Calculated properties

We ran rev-vdW-DF2 with HSE06 band edges on Sn on Mo's site in 2H-MoSe2 (P63/mmc) (with the pure elements as reservoirs) (remark: not checked against measurements) and found that its midgap formation energy is 4.02 eV and its favored charge state for the Fermi level at the gap center is -1 e.

When Sc on Ti's site in anatase TiO2 (I41/amd) (with the pure elements as reservoirs) is calculated with rev-vdW-DF2 with HSE06 band edges (remark: not checked against measurements), the midgap formation energy is 0.51 eV and the favored charge state for the Fermi level at the gap center is -1 e.

When the point defect Mo<sub>B</sub> in zinc-blende BAs (with the pure elements as reservoirs) is calculated with rev-vdW-DF2 with HSE06 band edges (remark: not checked against measurements), the midgap formation energy is 4.71 eV and the favored charge state for the Fermi level at the gap center is 0.00 e.

When the point defect F<sub>O</sub> in LiNbO3-type TaLiO<sub>3</sub> (with the pure elements as reservoirs) is calculated with DFT-HSE06 (remark: not checked against measurements), the midgap formation energy is -1.52 eV, the favored charge state for the Fermi level at the gap center is 1 e, the charge-state +1 formation energy (E<sub>F</sub> at the VB maximum) is -4.26 eV and the charge-state 0 formation energy (E<sub>F</sub> at the VB maximum) is 0.93 eV.

We ran rev-vdW-DF2 with HSE06 band edges on the point defect Sb<sub>As</sub> in InAs (with the pure elements as reservoirs) (remark: not checked against measurements) and found that its midgap formation energy is 0.56 eV and its favored charge state for the Fermi level at the gap center is 0.00 e.

We ran rev-vdW-DF2 with HSE06 band edges on the point defect Mg<sub>i</sub> in 2H-MoTe<sub>2</sub> (with the pure elements as reservoirs) (remark: a lower state may be missing; not checked against measurements) and found that its midgap formation energy is 0.57 eV and its favored charge state for the Fermi level at the gap center is 2 e.

We ran rev-vdW-DF2 with HSE06 band edges on the point defect Au<sub>i</sub> in m-HfO<sub>2</sub> (with the pure elements as reservoirs) (remark: a lower state may be missing; not checked against measurements) and found that its midgap formation energy is 5.62 eV and its favored charge state for the Fermi level at the gap center is 1 e.

We ran rev-vdW-DF2 with HSE06 band edges on the point defect Ga<sub>Sc</sub> in Al<sub>7</sub>ScN<sub>8</sub> (#8) (an ordered alloy, with the pure elements as reservoirs) (remark: not checked against measurements) and found that its midgap formation energy is 1.69 eV and its favored charge state for the Fermi level at the gap center is 0.00 e.

When the point defect Ag<sub>i</sub> in GaInZnO<sub>4</sub> (#160) (with the pure elements as reservoirs) is calculated with rev-vdW-DF2 with HSE06 band edges (remark: a lower state may be missing; not checked against measurements), the midgap formation energy is 2.84 eV and the favored charge state for the Fermi level at the gap center is 1 e.

We ran r²SCAN with HSE06 band edges on the point defect Mo<sub>i</sub> in bixbyite Dy<sub>2</sub>O<sub>3</sub> (with the pure elements as reservoirs) (remark: a lower state may be missing; an unsure finite-size correction; the guest's 4f shell is frozen; not checked against measurements) and found that its midgap formation energy is 3.20 eV and its favored charge state for the Fermi level at the gap center is 3 e.

When Mg on Ge's site in diamond-cubic Ge (Fd-3m) (with the pure elements as reservoirs) is calculated with r²SCAN with HSE06 band edges (remark: an unsure finite-size correction; not checked against measurements), the midgap formation energy is 1.27 eV and the favored charge state for the Fermi level at the gap center is -2 e.

When the point defect Fe<sub>Si</sub> in α-quartz SiO<sub>2</sub> (#154) (with the pure elements as reservoirs) is calculated with r²SCAN with HSE06 band edges (remark: not checked against measurements), the midgap formation energy is 5.44 eV and the favored charge state for the Fermi level at the gap center is -1 e.

We ran DFT-HSE06 on the point defect Rh<sub>Ga</sub> in CuAu-ordered AlGaAs<sub>2</sub> (an ordered alloy, with the pure elements as reservoirs) (remark: a hybrid suits this metal reservoir poorly; not checked against measurements) and found that its midgap formation energy is 1.76 eV, its favored charge state for the Fermi level at the gap center is -1 e, its charge-state +2 formation energy (E<sub>F</sub> at the VB maximum) is 1.36 eV, its charge-state +1 formation energy (E<sub>F</sub> at the VB maximum) is 1.42 eV, its charge-state 0 formation energy (E<sub>F</sub> at the VB maximum) is 1.87 eV and its charge-state -1 formation energy (E<sub>F</sub> at the VB maximum) is 2.68 eV.

We ran DFT-HSE06 on the point defect Fe<sub>i</sub> in 3C-SiC (with the pure elements as reservoirs) (remark: a lower state may be missing; a hybrid suits this metal reservoir poorly; not checked against measurements) and found that its midgap formation energy is 4.80 eV, its favored charge state for the Fermi level at the gap center is 2 e, its charge-state +2 formation energy (E<sub>F</sub> at the VB maximum) is 2.58 eV and its charge-state 0 formation energy (E<sub>F</sub> at the VB maximum) is 5.35 eV.

When the point defect Nb<sub>Mg</sub> in MgO (with the pure elements as reservoirs) is calculated with DFT-HSE06 (remark: a hybrid suits this metal reservoir poorly; not checked against measurements), the midgap formation energy is 2.33 eV, the favored charge state for the Fermi level at the gap center is 2 e, the charge-state +3 formation energy (E<sub>F</sub> at the VB maximum) is -6.84 eV, the charge-state +2 formation energy (E<sub>F</sub> at the VB maximum) is -4.21 eV, the charge-state +1 formation energy (E<sub>F</sub> at the VB maximum) is -0.58 eV and the charge-state 0 formation energy (E<sub>F</sub> at the VB maximum) is 4.06 eV.

When the point defect H<sub>i</sub> in HfSiO<sub>4</sub> (#141) (with the pure elements as reservoirs) is calculated with DFT-HSE06 (remark: a lower state may be missing; not checked against measurements), the midgap formation energy is 0.93 eV, the favored charge state for the Fermi level at the gap center is 1 e, the charge-state +1 formation energy (E<sub>F</sub> at the VB maximum) is -2.67 eV and the charge-state -1 formation energy (E<sub>F</sub> at the VB maximum) is 6.81 eV.

When Sb on Ta's site in Ta3N5 (Cmcm) (on the 8f site with 6 N neighbours at a mean 2.09 Å, with the pure elements as reservoirs) is calculated with DFT-HSE06 (remark: a hybrid suits this metal reservoir poorly; not checked against measurements), the midgap formation energy is 5.39 eV, the favored charge state for the Fermi level at the gap center is 0.00 e and the charge-state 0 formation energy (E<sub>F</sub> at the VB maximum) is 5.39 eV.

When Si on As's site in As2Se3 (C2/m) (on the 4i site with 6 Se neighbours at a mean 2.68 Å, with the pure elements as reservoirs) is calculated with DFT-HSE06 (remark: not checked against measurements), the midgap formation energy is -0.61 eV, the favored charge state for the Fermi level at the gap center is 1 e, the charge-state +1 formation energy (E<sub>F</sub> at the VB maximum) is -1.12 eV and the charge-state 0 formation energy (E<sub>F</sub> at the VB maximum) is -0.12 eV.

We ran DFT-HSE06 on Mg on Ti's site in tetragonal PbTiO3 (P4mm) (with the pure elements as reservoirs) (remark: a hybrid suits this metal reservoir poorly; not checked against measurements) and found that its midgap formation energy is 3.03 eV, its favored charge state for the Fermi level at the gap center is -2 e and its charge-state -2 formation energy (E<sub>F</sub> at the VB maximum) is 6.18 eV.

We ran r²SCAN+rVV10 with HSE06 band edges on Bi on S's site in 2H-MoS2 (P63/mmc) (with the pure elements as reservoirs) (remark: not converged with the cell's size; not checked against measurements) and found that its midgap formation energy is 2.33 eV and its favored charge state for the Fermi level at the gap center is -1 e.

We ran DFT-HSE06 on the point defect Ru<sub>Ge</sub> in alpha-quartz GeO<sub>2</sub> (#152) (with the pure elements as reservoirs) (remark: a hybrid suits this metal reservoir poorly; not checked against measurements) and found that its midgap formation energy is 4.40 eV, its favored charge state for the Fermi level at the gap center is 0.00 e, its charge-state +2 formation energy (E<sub>F</sub> at the VB maximum) is 0.11 eV, its charge-state +1 formation energy (E<sub>F</sub> at the VB maximum) is 1.61 eV, its charge-state 0 formation energy (E<sub>F</sub> at the VB maximum) is 4.40 eV and its charge-state -1 formation energy (E<sub>F</sub> at the VB maximum) is 9.24 eV.

When the point defect F<sub>Se</sub> in wurtzite CdSe (with the pure elements as reservoirs) is calculated with DFT-HSE06 (remark: not checked against measurements), the midgap formation energy is -1.68 eV, the favored charge state for the Fermi level at the gap center is 1 e and the charge-state +1 formation energy (E<sub>F</sub> at the VB maximum) is -2.47 eV.

We ran rev-vdW-DF2 with HSE06 band edges on Si on Ba's site in tetragonal BaTiO3 (P4mm) (with the pure elements as reservoirs) (remark: the perfect host is probably unstable at 0 K; not checked against measurements) and found that its midgap formation energy is 2.42 eV and its favored charge state for the Fermi level at the gap center is 2 e.

We ran rev-vdW-DF2 with HSE06 band edges on interstitial Mo in BN (F-43m) (with the pure elements as reservoirs) (remark: a lower state may be missing; not converged with the cell's size; not checked against measurements) and found that its midgap formation energy is 17.68 eV and its favored charge state for the Fermi level at the gap center is 0.00 e.

We ran DFT-HSE06 on the point defect Sb<sub>Sn</sub> in α-SnO (with the pure elements as reservoirs) (remark: an unsure finite-size correction; not checked against measurements) and found that its midgap formation energy is 0.86 eV, its favored charge state for the Fermi level at the gap center is 1 e and its charge-state +1 formation energy (E<sub>F</sub> at the VB maximum) is 0.68 eV.

When the point defect Na<sub>Ce</sub> in fluorite CeO<sub>2</sub> (with the pure elements as reservoirs) is calculated with rev-vdW-DF2 with HSE06 band edges (remark: not checked against measurements), the midgap formation energy is 9.06 eV and the favored charge state for the Fermi level at the gap center is -3 e.

We ran DFT-HSE06 on the point defect Bi<sub>W</sub> in 2H-WSe<sub>2</sub> (with the pure elements as reservoirs) (remark: a lower state may be missing; a hybrid suits this metal reservoir poorly; not checked against measurements) and found that its midgap formation energy is 5.07 eV, its favored charge state for the Fermi level at the gap center is -1 e, its charge-state 0 formation energy (E<sub>F</sub> at the VB maximum) is 5.28 eV and its charge-state -1 formation energy (E<sub>F</sub> at the VB maximum) is 5.82 eV.

We ran rev-vdW-DF2 with HSE06 band edges on the point defect W<sub>Ca</sub> in CaF<sub>2</sub> (#225) (with the pure elements as reservoirs) (remark: not checked against measurements) and found that its midgap formation energy is 7.25 eV and its favored charge state for the Fermi level at the gap center is 2 e.

When Cu on Si's site in zinc-blende GeSi (F-43m) (with the pure elements as reservoirs) is calculated with DFT-HSE06 (remark: a lower state may be missing; not checked against measurements), the midgap formation energy is 1.78 eV, the favored charge state for the Fermi level at the gap center is -1 e, the charge-state +1 formation energy (E<sub>F</sub> at the VB maximum) is 1.97 eV, the charge-state 0 formation energy (E<sub>F</sub> at the VB maximum) is 2.00 eV, the charge-state -1 formation energy (E<sub>F</sub> at the VB maximum) is 2.33 eV and the charge-state -2 formation energy (E<sub>F</sub> at the VB maximum) is 3.25 eV.

When the point defect Na<sub>Cu</sub> in Cu<sub>2</sub>O (#224) (with the pure elements as reservoirs) is calculated with rev-vdW-DF2 with HSE06 band edges (remark: not converged with the cell's size; not checked against measurements), the midgap formation energy is -1.17 eV and the favored charge state for the Fermi level at the gap center is 0.00 e.

We ran DFT-HSE06 on the point defect As<sub>O</sub> in ferroelectric orthorhombic ZrO<sub>2</sub> (on the 4a site with 3 Zr + 1 O neighbours at a mean 2.23 Å, with the pure elements as reservoirs) (remark: not checked against measurements) and found that its midgap formation energy is 8.43 eV, its favored charge state for the Fermi level at the gap center is 1 e, its charge-state +3 formation energy (E<sub>F</sub> at the VB maximum) is 0.32 eV, its charge-state +1 formation energy (E<sub>F</sub> at the VB maximum) is 5.67 eV and its charge-state -1 formation energy (E<sub>F</sub> at the VB maximum) is 12.23 eV.

When Sn on Ge's site in GeSi3 (P-4m2) (an ordered alloy, with the pure elements as reservoirs) is calculated with DFT-HSE06 (remark: not checked against measurements), the midgap formation energy is 0.57 eV, the favored charge state for the Fermi level at the gap center is 0.00 e and the charge-state 0 formation energy (E<sub>F</sub> at the VB maximum) is 0.57 eV.